DFT results

When O vacancy in amorphous In–Ta–O with a cation ratio In:Ta of 5:1 (EF = EC, 11 sampled sites capable of trapping electrons) is calculated with HISS (remark: a learned potential made the glass; not checked against measurements; single trapped electrons weren't searched, and may be lower in hybrids), the share of sites whose stable charge is +2 is 55 % and the share of sites whose stable charge is 0 is 45 %. When oxygen vacancy in amorphous In–Ga–Sn–O (In:Ga:Sn = 4:1:1) (EF = EC, 22 sampled sites capable of trapping electrons) is calculated with HSE06 (relaxed in HSE06) (remark: a learned potential made the glass; not checked against measurements), the share of sites whose stable charge is +2 is 86 % and the share of sites whose stable charge is 0 is 14 %.